Computed values

- Hg3STe2 (Imm2), (100) surface, 8.9 Å film: DFT (r2SCAN) electron affinity 4.3 eV
- orthorhombic SrTcO3 (strontium technetium oxide) (Imma, orthorhombic), point defect V_O⁰ (6-fold site), 30-atom supercell, referenced to the pure elements: r²SCAN+D3(BJ) defect formation energy 4.5 eV